| compound | case | method | remark | activation barrier relative to the adsorbed state [eV] | ΔE‡ relative to the separated reactants [eV] |
|---|---|---|---|---|---|
| Si(100)-2×1:H, with a single H on every dimer atom | reaction SiH4 → SiH3* + H* (opening one of the surface's Si-Si bonds), 1.18 nm² supercell | r2SCAN+rVV10 | this method missed its lab check on barriers | 2.35 | 2.16 |